Simulation summary

amorphous mixed oxide of indium, gallium and zinc in the atomic proportions 1:3:2, O atom (bonded to 1 In, 1 Ga and 2 Zn; 3.88 Å from the defect) at interstitial H (charge +1; as a hydroxyl; nearest metals Ga at 2.3 Å, Zn at 2.4 Å, Zn at 2.5 Å, Zn at 2.7 Å and Ga at 2.9 Å) / HSE06 on r2SCAN geometries (remark: such values missed their lab check; a learned potential made the glass; includes a lasting rearrangement of the glass) / ¹⁷O quadrupolar coupling constant C_Q: -2.90 MHz
amorphous indium-gallium oxide (2:1 In:Ga), O atom (neighbours In at 2.12 Å (which has 6 O), In at 2.15 Å (3 O), In at 2.19 Å (6 O); 3.67 Å from the defect) at an O vacancy (charge 0; the missing O was bonded to 4 In; nearest metals In at 1.8 Å, In at 2.1 Å, In at 2.3 Å, In at 2.7 Å and Ga at 3.7 Å) / LAK on r2SCAN geometries (remark: such values missed their lab check; a learned potential made the glass; the sign means little, as η is near 1) / ¹⁷O quadrupolar coupling constant C_Q: -3.09 MHz / quadrupolar asymmetry: 0.91
amorphous In-Ga oxide (In:Ga = 3:1), O atom (bonded to 3 In and 1 Ga at 1.88 to 2.33 Å), defect-free, quenched sample 7 / r2SCAN with semicore states (remark: such values missed their lab check; a learned potential made the glass) / ¹⁷O quadrupolar coupling constant C_Q: 2.73 MHz
amorphous indium-zinc oxide (2:1 In:Zn), O atom (bonded to 4 In; 3.15 Å from the defect) at an O vacancy (charge 0; the missing O was bonded to 3 In; nearest metals In at 1.7 Å, In at 2.1 Å, In at 3.4 Å, In at 3.6 Å and In at 3.8 Å) / r²SCAN (remark: such values missed their lab check; a learned potential made the glass; it may ionize in a larger cell) / ¹⁷O quadrupolar coupling constant C_Q: 3.26 MHz / quadrupolar asymmetry: 0.62
amorphous indium-gallium oxide (1:2 In:Ga), O atom (bonded to 1 In and 2 Ga at 1.91 to 2.17 Å), quenched structure 8, no defects / r2SCAN with semicore states (remark: such values missed their lab check; a learned potential made the glass) / ¹⁷O quadrupolar coupling constant C_Q: 5.22 MHz
amorphous In-Ga oxide (In:Ga = 1:5), O atom (bonded to 1 In and 2 Ga; 2.74 Å from the defect) at interstitial H (charge +1; as a hydroxyl; nearest metals Ga at 2.2 Å, Ga at 2.5 Å, In at 2.6 Å, Ga at 2.8 Å and Ga at 3.0 Å) / LAK on r2SCAN geometries (remark: such values missed their lab check; a learned potential made the glass) / ¹⁷O quadrupolar coupling constant C_Q: 5.16 MHz
amorphous In-Zn oxide (In:Zn = 5:1), O atom (bonded to 3 In; 1.91 Å from the defect) at interstitial H (charge +1; as a hydroxyl; nearest metals In at 2.4 Å, In at 2.6 Å, Zn at 2.8 Å, In at 2.8 Å and In at 2.8 Å) / LAK on r2SCAN geometries (remark: such values missed their lab check; a learned potential made the glass) / ¹⁷O quadrupolar coupling constant C_Q: -1.73 MHz
amorphous gallium-zinc oxide (2:1 Ga:Zn), O atom (bonded to 3 Ga; 3.55 Å from the defect) at interstitial H (charge -1; as H on metal; nearest metals Ga at 1.6 Å, Ga at 2.5 Å, Ga at 2.9 Å, Ga at 3.0 Å and Ga at 3.2 Å) / LAK on r2SCAN geometries (remark: such values missed their lab check; a learned potential made the glass; usually not the lowest form at this charge) / ¹⁷O quadrupolar coupling constant C_Q: 5.70 MHz
amorphous In2O3, O atom (bonded to 3 In; 2.44 Å from the defect) at an O vacancy (charge +2; the missing O was bonded to 3 In; nearest metals In at 2.1 Å, In at 2.2 Å, In at 2.4 Å, In at 2.8 Å and In at 3.3 Å) / r²SCAN (remark: such values missed their lab check; a learned potential made the glass) / ¹⁷O quadrupolar coupling constant C_Q: 5.74 MHz / quadrupolar asymmetry: 0.12
amorphous indium-zinc oxide (1:5 In:Zn), O atom (bonded to 1 In and 3 Zn; 2.87 Å from the defect) at an O vacancy (charge +2; the missing O was bonded to 2 In and 2 Zn; nearest metals Zn at 2.0 Å, In at 2.4 Å, Zn at 2.6 Å, In at 2.9 Å and Zn at 3.3 Å) / LAK on r2SCAN geometries (remark: such values missed their lab check; a learned potential made the glass) / ¹⁷O quadrupolar coupling constant C_Q: -2.88 MHz
amorphous mixed oxide of indium, gallium and zinc in the atomic proportions 1:3:6, O atom (bonded to 4 Zn at 1.95 to 2.09 Å), quenched structure 5, no defects / r2SCAN with semicore states (remark: such values missed their lab check; a learned potential made the glass) / ¹⁷O quadrupolar coupling constant C_Q: 1.76 MHz
amorphous In-Ga-Zn oxide (In:Ga:Zn = 1:1:4), O atom (bonded to 2 In and 2 Zn at 2.00 to 2.37 Å), defect-free, quenched sample 6 / LAK on r2SCAN geometries (remark: such values missed their lab check; a learned potential made the glass) / ¹⁷O quadrupolar coupling constant C_Q: 2.62 MHz
amorphous mixed oxide of indium, gallium and zinc in the atomic proportions 3:1:1, O atom (bonded to 2 In and 2 Ga at 1.99 to 2.32 Å), quenched structure 8, no defects / r2SCAN with semicore states (remark: such values missed their lab check; a learned potential made the glass) / ¹⁷O quadrupolar coupling constant C_Q: -2.41 MHz
amorphous mixed oxide of indium, gallium and zinc in the atomic proportions 2:3:1, O atom (bonded to 2 In and 2 Ga; 3.12 Å from the defect) at an O vacancy holding one H (charge +1; as H on metal; the missing O was bonded to 2 Ga and 1 Zn; nearest metals Ga at 1.7 Å, Ga at 1.7 Å, Zn at 2.6 Å, Ga at 3.5 Å and Zn at 3.5 Å) / LAK on r2SCAN geometries (remark: such values missed their lab check; a learned potential made the glass; includes a lasting rearrangement of the glass) / ¹⁷O quadrupolar coupling constant C_Q: 2.98 MHz
amorphous mixed oxide of indium, gallium and zinc in the atomic proportions 1:2:1, O atom (bonded to 1 In, 1 Ga and 1 Zn; 3.12 Å from the defect) at an O vacancy holding one H (charge -1; as H on metal; the missing O was bonded to 2 In and 1 Ga; nearest metals Zn at 1.6 Å, Ga at 1.7 Å, In at 2.3 Å, In at 2.5 Å and In at 3.7 Å) / LAK on r2SCAN geometries (remark: such values missed their lab check; a learned potential made the glass; metals trap two of the electrons, and in HSE06 such forms are almost never as stable as charge +1) / ¹⁷O quadrupolar coupling constant C_Q: 5.13 MHz
amorphous mixed oxide of indium, gallium and zinc in the atomic proportions 10:1:1, O atom (bonded to 4 In at 2.09 to 2.39 Å), quenched structure 7, no defects / LAK on r2SCAN geometries (remark: such values missed their lab check; a learned potential made the glass) / ¹⁷O quadrupolar coupling constant C_Q: -1.66 MHz
amorphous Ga2O3, O atom (bonded to 3 Ga; 2.66 Å from the defect) at an O vacancy (charge 0; the missing O was bonded to 4 Ga; nearest metals Ga at 1.2 Å, Ga at 1.7 Å, Ga at 2.2 Å, Ga at 2.5 Å and Ga at 3.5 Å) / r²SCAN (remark: such values missed their lab check; a learned potential made the glass) / ¹⁷O quadrupolar coupling constant C_Q: 6.03 MHz / quadrupolar asymmetry: 0.52
amorphous gallium-zinc oxide (1:2 Ga:Zn), O atom (bonded to 1 Ga and 3 Zn at 1.89 to 2.11 Å), quenched structure 6, no defects / r2SCAN with semicore states (remark: such values missed their lab check; a learned potential made the glass) / ¹⁷O quadrupolar coupling constant C_Q: -2.35 MHz
amorphous indium-zinc oxide (1:2 In:Zn), O atom (bonded to 2 In and 2 Zn; to 3 In and 1 Zn without the defect; 2.25 Å from the defect) at an O vacancy holding one H (charge +1; as H on metal; the missing O was bonded to 1 In and 3 Zn; nearest metals Zn at 1.7 Å, Zn at 2.0 Å, Zn at 2.3 Å, In at 2.8 Å and In at 3.1 Å) / r²SCAN (remark: such values missed their lab check; a learned potential made the glass; includes a lasting rearrangement of the glass; the sign means little, as η is near 1) / ¹⁷O quadrupolar coupling constant C_Q: -2.33 MHz / quadrupolar asymmetry: 0.92
amorphous gallium-zinc oxide (5:1 Ga:Zn), O atom (bonded to 3 Ga at 1.84 to 1.99 Å) (the lower in coupling of 2 such), quenched structure 5, no defects / r2SCAN with semicore states (remark: such values missed their lab check; a learned potential made the glass) / ¹⁷O quadrupolar coupling constant C_Q: 3.82 MHz
amorphous mixed oxide of indium, gallium and zinc in the atomic proportions 1:1:2, O atom (neighbours Zn at 2.03 Å (which has 4 O), In at 2.11 Å (6 O), Ga at 2.15 Å (5 O), In at 2.31 Å (4 O), Zn at 2.45 Å (5 O); 3.26 Å from the defect) at an O vacancy holding one H (charge -1; as H on metal; the missing O was bonded to 1 In, 1 Ga and 2 Zn; nearest metals In at 2.0 Å, Zn at 2.0 Å, Zn at 2.1 Å, Ga at 2.2 Å and Zn at 3.4 Å) / r²SCAN (remark: such values missed their lab check; a learned potential made the glass; metals trap two of the electrons, and in HSE06 such forms are almost never as stable as charge +1) / ¹⁷O quadrupolar coupling constant C_Q: 2.89 MHz / quadrupolar asymmetry: 0.39
amorphous Ga-Zn oxide (Ga:Zn = 1:1), O atom (bonded to 2 Ga and 2 Zn; 3.59 Å from the defect) at an O vacancy holding one H (charge -1; as H on metal; the missing O was bonded to 2 Ga and 1 Zn; nearest metals Zn at 1.7 Å, Ga at 1.9 Å, Zn at 2.5 Å, Zn at 3.0 Å and Ga at 3.1 Å) / HSE06 on r2SCAN geometries (remark: such values missed their lab check; a learned potential made the glass; metals trap two of the electrons; includes a lasting rearrangement of the glass) / ¹⁷O quadrupolar coupling constant C_Q: 2.87 MHz
amorphous Ga-Zn oxide (Ga:Zn = 1:5), O atom (bonded to 4 Zn; 3.87 Å from the defect) at interstitial H (charge -1; as a hydroxyl; nearest metals Zn at 2.4 Å, Zn at 2.5 Å, Zn at 2.5 Å, Zn at 2.8 Å and Zn at 3.1 Å) / r²SCAN (remark: such values missed their lab check; a learned potential made the glass; it may ionize in a larger cell; metals trap two of the electrons, and in HSE06 such forms are almost never as stable as charge +1) / ¹⁷O quadrupolar coupling constant C_Q: -1.69 MHz / quadrupolar asymmetry: 0.51
amorphous mixed oxide of indium, gallium and zinc in the atomic proportions 1:4:1, O atom (bonded to 2 In and 2 Ga; 3.28 Å from the defect) at interstitial H (charge -1; as H on metal; nearest metals Ga at 1.6 Å, Zn at 2.7 Å, Ga at 3.1 Å, Ga at 3.2 Å and Zn at 3.3 Å) / r²SCAN (remark: such values missed their lab check; a learned potential made the glass; usually not the lowest form at this charge) / ¹⁷O quadrupolar coupling constant C_Q: -3.09 MHz / quadrupolar asymmetry: 0.63
amorphous mixed oxide of indium, gallium and zinc in the atomic proportions 3:1:2, O atom (bonded to 1 In, 1 Ga and 2 Zn; 2.65 Å from the defect) at an O vacancy (charge +2; the missing O was bonded to 3 In; nearest metals In at 2.5 Å, In at 2.6 Å, In at 3.0 Å, Zn at 3.2 Å and Zn at 3.4 Å) / HSE06 on r2SCAN geometries (remark: such values missed their lab check; a learned potential made the glass; the sign means little, as η is near 1) / ¹⁷O quadrupolar coupling constant C_Q: -4.01 MHz
amorphous InGaZnO4 (cooled at 270 K/ps), O atom (bonded to 2 In, 1 Ga and 1 Zn; to 1 In, 1 Ga and 1 Zn without the defect; 3.67 Å from the defect) at an O vacancy with one H 3.5 Å away (charge -1; as H on metal; the missing O was bonded to 1 In and 3 Zn; the metals nearest to the vacant site are In at 1.6 Å, In at 1.8 Å, Zn at 2.0 Å, Zn at 3.6 Å and In at 3.9 Å) / HSE06 on r2SCAN geometries (remark: such values missed their lab check; a learned potential made the glass; metals trap two of the electrons, and in HSE06 such forms are almost never as stable as charge +1; includes a lasting rearrangement of the glass) / ¹⁷O quadrupolar coupling constant C_Q: 4.31 MHz
amorphous indium-zinc oxide (1:1 In:Zn), O atom (bonded to 3 In and 1 Zn; 2.05 Å from the defect) at interstitial H (charge +1; as a hydroxyl; nearest metals In at 2.6 Å, In at 2.7 Å, In at 2.7 Å, In at 2.8 Å and In at 2.9 Å) / HSE06 on r2SCAN geometries (remark: such values missed their lab check; a learned potential made the glass) / ¹⁷O quadrupolar coupling constant C_Q: -2.92 MHz
amorphous mixed oxide of indium, gallium and zinc in the atomic proportions 4:1:1, O atom (bonded to 3 In at 2.08 to 2.13 Å), quenched structure 5, no defects / LAK on r2SCAN geometries (remark: such values missed their lab check; a learned potential made the glass) / ¹⁷O quadrupolar coupling constant C_Q: 4.04 MHz
amorphous In-Ga oxide (In:Ga = 1:1), O atom (bonded to 3 Ga; 2.81 Å from the defect) at interstitial H (charge -1; as a hydroxyl; nearest metals In at 2.4 Å, Ga at 2.6 Å, In at 2.8 Å, Ga at 3.1 Å and Ga at 3.3 Å) / LAK on r2SCAN geometries (remark: such values missed their lab check; a learned potential made the glass; metals trap two of the electrons, and in HSE06 such forms are almost never as stable as charge +1) / ¹⁷O quadrupolar coupling constant C_Q: 3.53 MHz
amorphous mixed oxide of indium, gallium and zinc in the atomic proportions 2:1:1, O atom (bonded to 2 In and 1 Ga; 3.79 Å from the defect) at an O vacancy with one H 3.1 Å away (charge -1; as H on metal; the missing O was bonded to 1 Ga and 2 Zn; the metals nearest to the vacant site are Zn at 1.6 Å, Ga at 1.6 Å, Zn at 2.2 Å, Zn at 2.6 Å and In at 3.3 Å) / LAK on r2SCAN geometries (remark: such values missed their lab check; a learned potential made the glass; the structure isn't a minimum in HSE06; it may ionize in a larger cell; metals trap two of the electrons, and in HSE06 such forms are almost never as stable as charge +1) / ¹⁷O quadrupolar coupling constant C_Q: 4.55 MHz
amorphous mixed oxide of indium, gallium and zinc in the atomic proportions 5:1:6, O atom (bonded to 2 In and 2 Zn; 2.88 Å from the defect) at an O vacancy with one H 2.6 Å away (charge -1; as H on metal; the missing O was bonded to 2 In and 2 Zn; the metals nearest to the vacant site are In at 1.6 Å, In at 1.9 Å, Zn at 2.6 Å, Zn at 2.7 Å and Zn at 2.9 Å) / HSE06 on r2SCAN geometries (remark: such values missed their lab check; a learned potential made the glass; it may ionize in a larger cell; metals trap two of the electrons, and in HSE06 such forms are almost never as stable as charge +1) / ¹⁷O quadrupolar coupling constant C_Q: 1.71 MHz
amorphous mixed oxide of indium, gallium and zinc in the atomic proportions 2:1:2, O atom (bonded to 3 In and 1 Zn at 1.94 to 2.28 Å), quenched structure 6, no defects / r2SCAN with semicore states (remark: such values missed their lab check; a learned potential made the glass) / ¹⁷O quadrupolar coupling constant C_Q: -2.25 MHz